{"formula": "Si", "case": "C–Au complex (C_Si–Au_Si), total magnetic moment 1 μB for q = 0 and 2 μB for q = -1", "xc": "HSE06", "remark": "the spin is unsure; such values missed their lab check", "spectral width of the emission at T = 0 K (e⁻ capture, initial q = 0) [eV]": 0.12, "emission FWHM at 0 K for hole capture in charge state -1 [eV]": 0.11}
{"formula": "4H-SiC", "sg": "P63mc", "case": "vacancy of C next to a vacancy of Si, on the hexagonal site of Si and the quasi-cubic site of C, net spin 2 μB at charge 0 and 1 μB at charge -1, in a metastable form at charge -1", "xc": "r2SCAN", "remark": "the spin is unsure; such values missed their lab check", "spectral width of the emission at T = 0 K (e⁻ capture, initial q = 0) [eV]": 0.34, "emission FWHM at 0 K for hole capture in charge state -1 [eV]": 0.34}
{"formula": "β-Si3N4", "case": "Sb atom occupying a N lattice site, nitrogen site having 3 silicon neighbours, mean distance 1.74 Å, excess of spin-up over spin-down worth 0 μB at charge 0 and 1 μB at charge -1", "xc": "HSE06", "remark": "it has rearranged away from the named sites; one charge is never the lowest (negative U); such values missed their lab check", "emission FWHM at 0 K for hole capture in charge state -1 [eV]": 0.71}
{"formula": "monoclinic HfO2", "case": "Au at an interstitial site, total magnetic moment 0 μB for q = +1 and 1 μB for q = 0", "xc": "HSE06", "remark": "one charge is never the lowest (negative U); the host also self-traps holes; such values missed their lab check", "emission FWHM at 0 K for hole capture in charge state 0 [eV]": 0.52}
{"formula": "wurtzite GaN", "sg": "P63mc", "case": "Cu on Ga's site, net spin 2 μB at charge 0 and 1 μB at charge -1", "xc": "DD-r²SCAN", "remark": "such values missed their lab check", "spectral width of the emission at T = 0 K (e⁻ capture, initial q = 0) [eV]": 0.39, "emission FWHM at 0 K for hole capture in charge state -1 [eV]": 0.36}
{"formula": "alpha-quartz SiO2", "sg": "P3221", "case": "interstitial K, net spin 1 μB at charge 0 and 0 μB at charge -1, in a metastable form at charge 0", "xc": "HISS", "remark": "one charge is never the lowest (negative U); such values missed their lab check", "emission FWHM at 0 K for hole capture in charge state -1 [eV]": 0.70}